Calculated properties

According to LDA, Mo2NbTaC2 (space group P3m1) has a density of states within about 0.4 eV of the Fermi energy of 0.389 states/eV per atom. At the PBEsol level, a W substitutional on Al in AlFeCo2 (space group Fm-3m) (1 in 8) shows a density of states within about 0.4 eV of the Fermi energy of 0.687 states/eV per atom, a spin polarization near EF of -37.90 %, a total spin moment per cell of 40.83 μ_B and a highest spin magnetic moment among all atomic sites of 2.738 μ_B. At the PBEsol level, Hf4N3 (space group R3m) (remark: doubtful: the average over energy may be far from the value at the Fermi level itself, and can even change the other way) shows a density of states within about 0.4 eV of the Fermi energy of 0.426 states/eV per atom. According to LDA, a Bi substitutional on Sb (3-fold site) in YSb4Te7 (space group P-3m1) (1 in 12) has a density of states within about 0.4 eV of the Fermi energy of 0.385 states/eV per atom. At the PBEsol level, an O substitutional on C in rhombohedral nickel carbide (1 in 8) shows a density of states within about 0.4 eV of the Fermi energy of 0.671 states/eV per atom. According to r2SCAN+SOC, Nb2CSi (space group P6_3/mmc) has a density of states within about 0.4 eV of the Fermi energy of 0.349 states/eV per atom. According to r2SCAN-L, LiSr3Ru2O9 (space group P-3) has a density of states within about 0.4 eV of the Fermi energy of 0.607 states/eV per atom. At the PBEsol level, a Cd substitutional on Ag (next to 6 Ag and 6 Co) in Ag3Co5 (space group P1) (1 in 12) shows a density of states within about 0.4 eV of the Fermi energy of 1.098 states/eV per atom, a spin polarization near EF of -70.90 %, a total spin moment per cell of 33.33 μ_B and a highest spin magnetic moment among all atomic sites of 1.755 μ_B. At the PBEsol level, Rh9Sc2La (space group C2/m) shows a density of states within about 0.4 eV of the Fermi energy of 1.027 states/eV per atom. At the GAM level, a neutral Zr-site vacancy (5-fold site) in Zr2Sb (space group I4/mmm) (30-atom cell) shows a density of states within about 0.4 eV of the Fermi energy of 0.754 states/eV per atom. According to r2SCAN+D4, an In substitutional on Al (5-fold site) in Al4Ba (space group I4/mmm) (under -1.5% of biaxial strain in the (001) plane, 1 in 20) has a density of states within about 0.4 eV of the Fermi energy of 0.270 states/eV per atom. According to EV93, Ga2AuLa (space group C2/m) has a density of states within about 0.4 eV of the Fermi energy of 0.469 states/eV per atom.